First-principles data

gas-phase conversion of Ta(CH3O)(CH3)2Cl2 to Ta(CH3O)2(CH3)Cl2 via protonolysis by CH3OH with release of CH4 by transition-state theory with Eckart tunneling on ωB97M-V//ωB97X-D3(BJ) (remark: this method missed its lab check on rates) → log10 of the rate constant in cm³ molecule⁻¹ s⁻¹ (100 °C, high-pressure limit) -17.6, log10 of the rate constant in cm³ molecule⁻¹ s⁻¹ (200 °C, high-pressure limit) -17.2, log10 of the rate constant in cm³ molecule⁻¹ s⁻¹ (300 °C, high-pressure limit) -16.8, log10 of the rate constant in cm³ molecule⁻¹ s⁻¹ (400 °C, high-pressure limit) -16.5